Hf on Ta's site in amorphous Ir45Ta55, mean over sites
functional: PBEsol on r2SCAN geometries
remark: not checked against measurements; a learned potential made the glass; only 1 site gave a value; sites were chosen for an easy hop of the host's atom
binding energy with an adjacent tantalum vacancy, positive when binding is favorable: 0.64 eV
energy barrier for hopping into an adjacent Ta vacancy: 0.05 eV